compound	space group	functional	enthalpy of formation [eV per atom]
C18H48GeSi3Sn	R3, #146	r2SCAN+rVV10	-0.2
PbZnCa2	Fm-3m, #225	r2SCAN meta-GGA	-0.5
Ga12ZnY3	P4/mmm, #123	r2SCAN meta-GGA	-0.4
U2PaCs2S6	C2/m, #12	r2SCAN+rVV10	-1.8
Cr12BP3	P1, #1	r2SCAN meta-GGA	-0.2
Ir3RuCa2Ge4	P-4m2, #115	r2SCAN meta-GGA	-0.7
Ga3Pt2PdMg3	P-62m, #189	r2SCAN meta-GGA	-0.7
CoV10	C2/m, #12	r2SCAN meta-GGA	-0.1
GaZn2Sc2	Cmmm, #65	r2SCAN meta-GGA	-0.5
RhRuHfSc	P4mm, #99	r2SCAN meta-GGA	-0.9
Ti2MgO4	P1, #1	r2SCAN+U	-3.1
Sc6AsTe3Se2	C2/m	r2SCAN meta-GGA	-1.5
HgScBr3	R-3	r2SCAN+rVV10	-1.5
BaCd2Sb2	P-3m1	r2SCAN+rVV10	-0.7
Fe2SnP3O12	R-3c, #167	r2SCAN+U	-2.1
Rh6FeB3	Cm, #8	r2SCAN meta-GGA	-0.3
AgCo2Sc8	Imm2, #44	r2SCAN meta-GGA	-0.1
Na3TbEr2O6	C2/m	r2SCAN meta-GGA	-3.1
Hg2BiCsBr8	P-1, #2	r2SCAN+rVV10	-0.9
ScNiPdAu	I-4m2	r2SCAN meta-GGA	-0.6
Mg3Rh2Ag	Cmmm	r2SCAN meta-GGA	-0.4
LiScHfS4	Imma	r2SCAN meta-GGA	-1.9
Os2Zr4N	Fd-3m, #227	r2SCAN meta-GGA	-0.9
PaNaS3	R-3, #148	r2SCAN+rVV10	-1.7
PuRb2O2Cl4	C2/m, #12	r2SCAN+rVV10	-2.3
InCoCsF6	Imma, #74	r2SCAN+U	-2.8
C16H12N2O8Zn	Fdd2	r2SCAN+rVV10	-0.4
ordered Zr0.5Ti0.5Si	Pmn2_1, #31	r2SCAN meta-GGA	-0.9
Y7La5	C2/m, #12	r2SCAN meta-GGA	0.0
CuBa2TeS5	Cmc2_1, #36	r2SCAN+rVV10	-1.1
PuBiK2O6	Fm-3m, #225	r2SCAN meta-GGA	-2.1
Zn3Ni2Zr2	C2/m, #12	r2SCAN meta-GGA	-0.4